First-principles data

formula  symmetry  method  cohesive energy E_coh [eV/atom]  experiment
NiSO4  Cmcm  r2SCAN meta-GGA  4.54  -
BaCuTeF  P4/nmm  r2SCAN meta-GGA  4.41  -
B20 PtAl  P213  r2SCAN meta-GGA  5.74  -
cubic VO  -  r²SCAN+rVV10  6.17  cohesive energy 1195 kJ/mol (heats of formation)
CePO4  P21/c  r2SCAN meta-GGA  6.37  -
FeO  Fm-3m  r2SCAN meta-GGA  4.99  cohesive energy 4.8079 eV per atom (cubic, 0 K)
α-Li3BO3  -  r2SCAN meta-GGA  5.20  -
A15 Mo3Ga  -  r2SCAN meta-GGA  5.11  -
YNiAl2  Cmcm  r2SCAN meta-GGA  4.67  -
Mn2O3  Pbca  r²SCAN+rVV10  5.22  cohesive energy 4.686 eV per atom (rhombic, 0 K)
Cs3As  P63cm  r²SCAN+rVV10  1.81  -
Bi7O5F11  C2  r²SCAN+rVV10  4.07  -
Pd3Pb  Pm-3m  r2SCAN meta-GGA  4.08  -
USi3  Pm-3m  r²SCAN+rVV10  5.43  -
Ti5Ge3  P63/mcm  r2SCAN meta-GGA  5.13  -
TiRh3  Pm-3m  r2SCAN meta-GGA  5.90  -
beta-UO3  P21  r2SCAN meta-GGA  6.66  -
chalcopyrite ZnSnP2  I-42d  r2SCAN meta-GGA  3.14  -
Li2MoO3(TeO3)  P21/c  r²SCAN+rVV10  4.85  -
CrB-type ZrPt  -  r2SCAN meta-GGA  6.88  -
MnP-type IrSi  Pnma  r2SCAN meta-GGA  6.61  -
B2 YMg  -  r²SCAN+rVV10  3.19  -
beta-PbO2  -  r2SCAN meta-GGA  3.80  cohesive energy 970.7 kJ/mol (298 K)
alpha-AlH3  -  r2SCAN meta-GGA  2.72  cohesive energy 2.67 eV per atom